Calculated properties

Mg$_2$Ge$_2$N$_3$Cl$_3$ (R3) was studied in DFT-LDA, where its electron band mass equals 0.36 m_e. Within mBJ, Ge5Si (Imm2) (+0.75% biaxial strain in the (001) plane) (remark: doubtful) is found to have an electron band mass of 0.15 m_e. 2H-MoTe$_2$ (P6$_3$/mmc) (ε$_{biax}$ = +1.5% in the (0001) plane) was studied in GLLB-SC (remark: doubtful), where its electron band mass equals 0.54 m_e. In the lab, Si3N4 (amorphous) shows an electron mass of 0.5 m_e (film, approximate value). α-Si$_3$N$_4$ (+3% [1$\bar{1}$00]/[0001] shear strain) was studied in GGA-PBE, where its electron band mass equals 0.66 m_e. Ba$_4$PbTi$_5$O$_{15}$ (P4/mmm) was studied in r²SCAN, where its electron band mass equals 0.67 m_e. Se (P3$_1$21) (+1% axial strain in the [0001] direction) was studied in PBE+D3(BJ), where its electron band mass equals 0.09 m_e. Within WC, ZnPtF$_6$ (R$\bar{3}$) (+0.5% axial strain in the [11$\bar{2}$0] direction) (remark: doubtful) is found to have an electron band mass of 3.39 m_e. Within WC, LuYAl2O6 (P4/mmm, #123) (at 4 GPa) is found to have an electron band mass of 0.44 m_e. ordered Ta$_{0.5}$Nb$_{0.5}$SbO$_5$ (Pm) (ε$_{biax}$ = -2.4% in the (001) plane) was studied in GGA-PBEsol, where its electron band mass equals 0.53 m_e. vacancy-ordered double perovskite Rb$_2$TeCl$_6$ (ε$_{biax}$ = -2.4% in the (001) plane) was studied in GGA-PBE, where its electron band mass equals 0.64 m_e. InGaAlN$_3$ (P3m1) (ε$_{biax}$ = -0.75% in the (0001) plane) was studied in GGA-PBE, where its electron band mass equals 0.13 m_e. Within GGA-PBEsol, ZrO2 (Pca21) (+3% biaxial strain in the (100) plane) (remark: doubtful) is found to have an electron band mass of 1.57 m_e. Within r²SCAN+rVV10, GaB$_2$N$_2$P (Amm2) (in the unit cell of AlB$_2$N$_2$P) is found to have an electron band mass of 0.38 m_e. W2Mo2Te5SSe2 (Cm) (+1.2% biaxial strain in the (100) plane) was studied in r²SCAN+rVV10, where its electron band mass equals 0.80 m_e. TiSi$_4$C$_5$ (R3m) (at a pressure of 2 GPa) was studied in DFT-LDA, where its electron band mass equals 1.08 m_e. Within DFT-LDA, SnSSe (P$\bar{3}$m1) (ε$_{biax}$ = +1.5% in the (0001) plane) is found to have an electron band mass of 0.29 m_e. Within PBE+D3(BJ), a 2D sheet of BiSb$_3$Te$_6$ (+0.5% in-plane biaxial strain) is found to have an electron band mass of 0.10 m_e. Ba$_2$PbSn$_3$O$_9$ (P4/mmm) (+3% axial strain in the [100] direction) was studied in r²SCAN, where its electron band mass equals 0.23 m_e. Within rev-vdW-DF2, AgAlTe$_2$ (I$\bar{4}$2d) (under biaxial strain of +1.6% in the (001) plane, other dimensions fixed) is found to have an electron band mass of 0.09 m_e. A sheet of Sn2S3Se was studied in r²SCAN (remark: doubtful), where its electron band mass equals 0.36 m_e. Within PW91, ordered LiTa$_{0.5}$Nb$_{0.5}$O$_3$ (R$\bar{3}$) is found to have an electron band mass of 0.61 m_e. MoWS4 (P-6m2) was studied in GFN1-xTB (tight binding) (remark: doubtful: it relaxed to a cell whose proportions differ from the given one's by over 8%), where its electron band mass equals 0.85 m_e. A sheet of MoSe2 (+2.25% biaxial strain in its plane) was studied in GGA-PBEsol, where its electron band mass equals 0.46 m_e. Within r²SCAN, ordered Ba$_{0.5}$Ca$_{0.5}$WO$_4$ (I$\bar{4}$) (at a pressure of 5 GPa) (remark: doubtful) is found to have an electron band mass of 2.13 m_e.